{"compound": "NaCaAlF6", "space_group": "P321", "system": "anion: F", "method": "DFT-r2SCAN", "reaction energy for hydrolysis to HF [eV per H₂O]": 0.40}